1. aqueous conversion of [Ta(C2H3O2)(OH)5]⁻ (octahedral, singlet, ligand bound by 1 carboxyl O) to [Ta(C2H3O2)(OH)5]⁻ (pentagonal bipyramidal, singlet, ligand bound by 2 carboxyl O), ligand, in any protonation state: acetate: ωB97M-V/SMD//B3LYP-D4 with no outer waters (remark: not checked against measurements) standard Gibbs energy change at 25 °C 3.9 kJ/mol
2. dissociative ionization of gaseous Ag(PH3) by electron impact yielding Ag⁺ + PH3 + 2 e⁻: PBE0-D3(BJ)//ωB97X-D3(BJ) (remark: not checked against measurements) thermochemical threshold energy at 0 K 7.85 eV
3. OH-terminated amorphous SiO2 (4.1 OH nm⁻²), MoCl5 adsorbed on a full inhibitor layer of (dimethylamino)trimethylsilane (bound by SiMe3(NMe2) + H* → SiC3H9* + C2H7N; 2.8 per nm²), less one molecule per cell,, 1.45 nm² cell: r²SCAN+rVV10 (remark: not checked against measurements; one patch of a glass that a learned potential made; the slab has a lower form) molecular adsorption energy (negative if bound) -0.66 eV
4. uncovered (111) face of iridium, Ru atom (in C14H17Ru; bonded to 10 C) of the adsorbed product of the step Ru(EtCp)2 → C14H17Ru* + H* (Ru(EtCp)2 dissociates at a C-H bond of an ethyl's CH3), coverage 0.98 per nm²: r²SCAN on r²SCAN+rVV10 geometries (remark: the product may have lower forms; a charge-transfer final state, so the main line may lie higher) Bader charge of Ru (with the core hole, counting its charge) 0.35 e, adsorbate's gain of Bader electrons with the core hole (which overstates the charge transfer) 0.71
5. adlayer of dmpd on Ru(10-11), 1.59 nm² cell, dmpd: 2,4-dimethylpentadienyl: r²SCAN+rVV10//rev-vdW-DF2 (remark: not checked against measurements; a forced packing, past saturation) mean formation energy per adsorbate (3.2 per nm², against CH4(g) and H2(g)) 5.73 eV, mean formation energy per adsorbate (3.8 per nm², against CH4(g) and H2(g)) 6.44 eV
6. sapphire (Al2O3), hydrogen at an interstitial site adjacent to an oxygen interstitial (H_{i}–O_{i}), charge -1, C1 symmetry, atom: the defect's O, with 4 Al and 3 O as neighbours: DFT-r2SCAN single-atom (Einstein) wavenumber (stiffest axis, with all other atoms held) 816 cm-1, single-atom (Einstein) wavenumber (middle axis, with all other atoms held) 606 cm-1, single-atom (Einstein) wavenumber (softest axis, with all other atoms held) 551 cm-1
7. NH2 adsorbed on Pt(111): rev-vdW-DF2 shortest bond from adsorbate N to surface Pt 2.07 Å, N-H bond length within the adsorbate 1.02 Å
8. gaseous NiHI, name: hydridoiodonickel: ωB97M-V//ωB97X-D3(BJ) Ni 3d share of the extra electron's orbital in the relaxed anion 66 %, Ni 4s share of the extra electron's orbital in the relaxed anion 30 %, root-mean-square radius of the extra electron's orbital in the relaxed anion 1.2 Å
9. the gas-phase reaction O3 → O2 + O: ωB97M-V//PBE0-D3(BJ) (remark: not checked against measurements; unsure, as CCSD(T) disagrees; spin-contaminated) reaction enthalpy at 298 K 71.4 kJ/mol
10. boron-doped SiGe (F-43m) with a dopant concentration of 2.2×10²⁰ atoms/cm³ (0.926% of the silicon replaced), ordered alloy, periodic array of neutral dopants, at the undoped r2SCAN lattice, no spin-orbit coupling: LAK on r²SCAN geometries (remark: not checked against measurements) number of free holes per dopant 1
11. amorphous InGaZnO4 of low density (4.75 g/cm³), O atom (bonded to 1 In, 1 Ga and 1 Zn; 3.92 Å from the defect) (the higher in coupling of 2 such) at interstitial H (charge +1; as a hydroxyl; nearest metals Zn at 2.5 Å, Ga at 2.6 Å, Zn at 2.6 Å, In at 2.6 Å and In at 2.8 Å): HSE06 on r²SCAN geometries (remark: such values missed their lab check; a learned potential made the glass) quadrupole coupling C_Q of ¹⁷O 4.45 MHz
12. the reaction Mo(CH2CHCHCH2)3(g) + 2 H2(g) → Mo(s) + CH2CHCHCH2(g) + 4 C2H4(g): RPBE//rev-vdW-DF2 (remark: this method missed its lab check, putting depositions too far uphill) electronic reaction energy -1.11 eV, reaction free energy with each gas at 1 bar (200 °C) -3.14 eV, reaction free energy with each gas at 1 bar (300 °C) -3.59 eV, reaction free energy with each gas at 1 bar (400 °C) -4.03 eV